{"formula": "bare GaN(10-10)", "case": "F atom (bonded to C; F-C 1.36 Å; one of 2 alike) of intact adsorbed hexafluorobutadiene, coverage 1.01 per nm²", "xc": "r2SCAN+rVV10", "height above the adsorbate-free surface's top heavy atom [Å]": 3.1}
{"formula": "bare Cu(111)", "case": "O atom (bonded to C; O-C 1.14 Å; one of 2 alike) of intact adsorbed Co2(CO)8, coverage 1.14 per nm²", "xc": "r2SCAN+rVV10", "remark": "at best metastable, as a reacted form is lower", "height above the adsorbate-free surface's top heavy atom [Å]": 5.1}
{"formula": "adsorbate-free Si(100) with buckled Si-Si dimers in a p(2×2) arrangement", "case": "C atom (in C8H21N2Si; bonded to 3 C and N; C-C 1.52 to 1.53 Å, C-N 1.53 Å) of reacted SiH2(NHtBu)2 (split into C8H21N2Si (on Si) and H (on Si)), 0.42 nm⁻² coverage", "xc": "r2SCAN+rVV10", "remark": "other products may be lower", "height above the adsorbate-free surface's top heavy atom [Å]": 2.4}